Computed values

NaPd2S3 (P63mc, #186) by r2SCAN+rVV10 → calculated smallest valence-to-conduction band separation at the same k-point 1.18 eV
Rb2HfF6 (P-3m1) by r2SCAN+rVV10 → ρ_calc 5.17 g cm⁻³, E_compound − E_competing phases 6 meV/atom, cohesive energy of the solid 5.26 eV atom⁻¹